With MACE-MPA-0 (machine-learned potential), we obtain for rock-salt sodium bromide (space group Fm-3m) (+2% uniaxial strain along [001]) an elastic strain energy of 1.059 meV atom⁻¹ and a uniaxial stress (+ tensile, − compressive) of 0.588 GPa.
With PET-OMat-S (machine-learned potential), we obtain for zinc germanium dinitride (ZnGeN2) (space group R-3m) (-2.4% biaxial strain in the (0001) plane) an elastic strain energy of 18.75 meV atom⁻¹ and a mean biaxial stress (tension positive) of -13.34 GPa.
Calculations on wurtzite zinc(II) oxide (space group P6_3mc) (+3.6% biaxial strain in the (0001) plane, other dimensions held) with PBEsol (remark: doubtful) yield an elastic strain energy of 25.95 meV atom⁻¹.
With Stillinger-Weber (force field), we obtain for zinc-blende CdS (space group F-43m) (-1% biaxial strain in the (111) plane) an elastic strain energy of 2.185 meV atom⁻¹ and a mean biaxial stress (tension positive) of -1.429 GPa.
With PBE, we obtain for AlBP2 (space group P-4m2) (-1.5% biaxial strain in the (110) plane) an elastic strain energy of 4.874 meV atom⁻¹ and a mean biaxial stress (tension positive) of -3.264 GPa.
With r2SCAN, we obtain for hexagonal diamond Si (space group P63/mmc) (+2% biaxial strain in the (0001) plane) an elastic strain energy of 11.73 meV atom⁻¹ and a mean biaxial stress (tension positive) of 4.521 GPa.
Calculations on 3C-carborundum (+1% uniaxial strain along [001]) with Tersoff (force field) yield an elastic strain energy of 0.984 meV atom⁻¹ and a uniaxial stress (+ tensile, − compressive) of 3.061 GPa.
With TPSS, we obtain for cubic boron monophosphide (-0.5% uniaxial strain along [111]) an elastic strain energy of 0.393 meV atom⁻¹ and a uniaxial stress (+ tensile, − compressive) of -2.048 GPa.